DFT results

Calculations on gaseous Ru(C4H6)(CO)3 (name: (butadiene)tricarbonylruthenium) with ωB97M-V//ωB97X-D3(BJ) yield a Ru 4d share of the extra electron's orbital in the rearranged anion of 40 %, a C 2p share of the extra electron's orbital in the rearranged anion of 27 %, a C 2s share of the extra electron's orbital in the rearranged anion of 12 %, a O 2p share of the extra electron's orbital in the rearranged anion of 9 %, a share of the extra electron's orbital in the rearranged anion that lies outside the free atoms' occupied shells of 9 % and a root-mean-square radius of the extra electron's orbital in the rearranged anion of 1.9 Å.